Calculated properties

We ran DFT (LDA) on substitutional Sb on the S site (next to 3 Hf) in HfZrS4 (P-3m1) (1 in every 16 substituted) (remark: doubtful: it includes the strain energy of another functional's geometry) and found that its substitution energy E_sub is 3.3 eV.

We ran PBE+D3(BJ) on substitutional Ga on the Sn site in ZrSnSe4 (P2/m) ((100) biaxial strain ε = -3% ({0001} in hexagonal indices), substitution fraction 1/4) and found that its substitution energy E_sub is 0.2 eV.

When Hg substituting for Ga (next to 4 Ga and 8 Ta) in Ta2Ga3 (P4/m) (1 in 18) is calculated with DFT (PBE), the substitution energy E_sub is 0.7 eV.

When K substituting for Ba in trigonal BaSi2 (P-3m1) (1 in 9) is calculated with PET-MAD-S 1.6 (machine-learned potential), the substitution energy E_sub is 1.1 eV.

When Cd substituting for Ga (site 2 of 4) in Ga2AlN2P (Cm) (1 in 8) is calculated with PET-OMat-S (machine-learned potential), the substitution energy E_sub is 1.2 eV.

We ran r2SCAN+D3(BJ) on substitutional Br on the Cl site in fluorite-type SrCl2 (1 in every 16 substituted) (remark: doubtful: it includes the strain energy of another functional's geometry) and found that its substitution energy E_sub is 0.5 eV.

When Sb substituting for S (site 3 of 3) in Mo4S3Se5 (P3m1) (1 in 9) is calculated with PBE+D3(BJ), the substitution energy E_sub is 2.2 eV.

We ran DFT (PBE) on Cl substituting for S (site 2 of 3) in Cu3BiS3 (P212121) (1 in 12) and found that its substitution energy E_sub is 0.3 eV.

We ran r2SCAN+D3(BJ) on Br substituting for S (site 3 of 4) in NbW2S4Se2 (Cm) (1 in 12) and found that its substitution energy E_sub is 0.5 eV.

When substitutional Sn on the Al site in BaAlGe (P-6m2) (+2.25% biaxial strain in the (0001) plane (indexed on the ordered cell), 1 in 8) is calculated with PET-OMat-S (machine-learned potential), the substitution energy E_sub is -0.1 eV.

We ran PBE+D3(BJ) on substitutional Cl on the S site (site 3 of 3) in Sn2S3Se (P3m1) (1 in every 12 substituted) and found that its substitution energy E_sub is -0.4 eV.

We ran PET-MAD-S 1.6 (machine-learned potential) on substitutional As on the Te site (site 3 of 6) in a sheet of BiSb3Te6 (1 in every 18 substituted) and found that its substitution energy E_sub is 0.7 eV.

When substitutional P on the C site in TiTaC2 (R-3m) (1 in every 14 substituted) is calculated with DFT (PBE), the substitution energy E_sub is 1.4 eV.

We ran PET-OMat-S+D3(BJ) (machine-learned potential) on substitutional Au on the Cd site (next to 3 S and 1 Se) in Cd2SSe (P3m1) (1 in every 18 substituted) and found that its substitution energy E_sub is 2.0 eV.

We ran WC on Co substituting for Cr in NaLiCr2F8 (Immm) (1 in 6) (remark: doubtful: it includes the strain energy of another functional's geometry) and found that its substitution energy E_sub is 3.4 eV.

When Zn substituting for Sc (site 5 of 5) in InSc5N5Sb (P3m1) (1 in 15) is calculated with DFT (PBEsol), the substitution energy E_sub is 4.1 eV.

We ran DFT (PBEsol) on substitutional Ga on the Ge site in GeSi2C2Sn (P3m1) (1 in every 4 substituted) and found that its substitution energy E_sub is -0.1 eV.

We ran DFT (LDA) on substitutional O on the N site (next to 3 Ti and 3 Zr) in ZrTiN2 (R-3m) (1 in every 16 substituted) and found that its substitution energy E_sub is -1.8 eV.

We ran DFT (r2SCAN) on substitutional Si on the Ga site (next to 3 P and 1 Sb) in Ga2PSb (P3m1) (1 in every 18 substituted) and found that its substitution energy E_sub is 1.6 eV.

When substitutional Ag on the Au site (next to 12 Au) in Au4Cu (R-3m) (1 in every 28 substituted) is calculated with PET-OMat-S (machine-learned potential), the substitution energy E_sub is -0.2 eV.

We ran DFT (r2SCAN) on substitutional O on the Br site in K4Br3Cl (Im-3m) (1 in every 12 substituted) (remark: doubtful: it includes the strain energy of another functional's geometry) and found that its substitution energy E_sub is 2.9 eV.

When Si substituting for Ga (site 4 of 4) in Ga4PAs3 (R3m) (under -0.5% of biaxial strain in the (0001) plane ({111} on the underlying cubic axes), 1 in 16) is calculated with SevenNet-0+D3(BJ) (machine-learned potential), the substitution energy E_sub is 0.5 eV.

When substitutional Ta on the Hf site in HfZrC (Pmn2_1) (1 in every 8 substituted) is calculated with DFT (LDA), the substitution energy E_sub is 0.1 eV.

We ran DFT (r2SCAN) on an Au substitutional in hcp Pt (1 in every 36 substituted) and found that its substitution energy E_sub is 0.3 eV.